compound  system  functional  ZPVE [eV]
gaseous Co(OAc)2⁺  triplet, cation of: bis(acetato)cobalt  ωB97X-D3(BJ)  2.838